Simulation summary

KNaGa2Te4 (I422), +1% uniaxial strain along [110]
functional: DFT (PBEsol)
⟨ε⊥⟩: -0.186 %